Sb on N's site in wurtzite AlN (P63mc) (net spin 0 μB at charge +6 and 1 μB at charge +5) was studied in DD-r²SCAN (remark: one charge is never the lowest (negative U); an unsure charge correction; such barriers missed their lab check, and real ones can be far lower), where its classical thermal barrier for hole capture from the 1D configuration-coordinate model, starting charge state +5 equals 0.01 eV and its Marcus activation energy for hole capture by the defect in charge state +5 equals 0.01 eV. Si on La's site in hexagonal La2O3 (P-3m1) (net spin 1 μB at charge 0 and 0 μB at charge -1, in a metastable form at charge 0) was studied in HSE06 (remark: one charge is never the lowest (negative U); the host also self-traps holes; from an extrapolated curve; such barriers missed their lab check, and real ones can be far lower), where its classical thermal barrier for hole capture from the 1D configuration-coordinate model, starting charge state -1 equals 1.06 eV. The hydrogen–tungsten complex (H$_{\mathrm{i}}$–W$_{\mathrm{Hf}}$) in HfZrO$_4$ (HZO) (Pc, no. 7) (net spin 0 μB at charge +3 and 1 μB at charge +2) was studied in DD-r²SCAN (remark: the pair isn't bound at some charges; the host also self-traps holes; such barriers missed their lab check, and real ones can be far lower), where its classical thermal barrier for hole capture from the 1D configuration-coordinate model, starting charge state +2 equals 1.36 eV and its Marcus activation energy for hole capture by the defect in charge state +2 equals 1.14 eV. Interstitial In in zinc-blende InP (F-43m) (net spin 1 μB at charge +2 and 0 μB at charge +1) was studied in DD-r²SCAN (remark: such barriers missed their lab check, and real ones can be far lower), where its classical barrier to electron trapping by the defect in charge state +2, from configuration-coordinate curves equals 0.42 eV, its Marcus electron-capture barrier, q = +2 equals 0.22 eV, its classical thermal barrier for hole capture from the 1D configuration-coordinate model, starting charge state +1 equals 0.54 eV and its Marcus activation energy for hole capture by the defect in charge state +1 equals 0.68 eV. A rhenium-on-tin substitution in tetragonal rutile stannic oxide (net spin 1 μB at charge +2 and 2 μB at charge +1) was studied in DD-r²SCAN (remark: such barriers missed their lab check, and real ones can be far lower), where its classical barrier to electron trapping by the defect in charge state +2, from configuration-coordinate curves equals 0.31 eV, its Marcus electron-capture barrier, q = +2 equals 0.26 eV, its classical thermal barrier for hole capture from the 1D configuration-coordinate model, starting charge state +1 equals 0.41 eV and its Marcus activation energy for hole capture by the defect in charge state +1 equals 0.41 eV. Within HSE06, the vacancy–carbon complex (V$_{\mathrm{O}}$–C$_{\mathrm{Al}}$) in sapphire (aluminum oxide) (net spin 2 μB at charge -1 and 1 μB at charge -2) (remark: the same atoms are lower as another defect; it has rearranged away from the named sites; such barriers missed their lab check, and real ones can be far lower) is found to have a classical barrier to electron trapping by the defect in charge state -1, from configuration-coordinate curves of 0.43 eV, a Marcus electron-capture barrier, q = -1 of 0.42 eV and a Marcus activation energy for hole capture by the defect in charge state -2 of 1.13 eV. Within DD-r²SCAN, the vacancy–zinc complex (V$_{\mathrm{In}}$–Zn$_{\mathrm{In}}$) in bixbyite indium(III) oxide (Ia$\bar{3}$, no. 206) (on the In site with 6 O neighbours at a mean 2.18 Å and the In site with 6 O neighbours at a mean 2.19 Å, net spin 2 μB at charge 0 and 1 μB at charge -1) (remark: the carrier changes its orbital on the way; the host also self-traps holes; from an extrapolated curve; such barriers missed their lab check, and real ones can be far lower) is found to have a classical thermal barrier for hole capture from the 1D configuration-coordinate model, starting charge state -1 of 0.05 eV and a Marcus activation energy for hole capture by the defect in charge state -1 of 0.03 eV. Within r2SCAN, an antimony-on-gallium substitution in GaAs (gallium(III) arsenide) (net spin 0 μB at charge +2 and 1 μB at charge +1) (remark: from an extrapolated curve; such barriers missed their lab check, and real ones can be far lower) is found to have a classical barrier to electron trapping by the defect in charge state +2, from configuration-coordinate curves of 0.15 eV.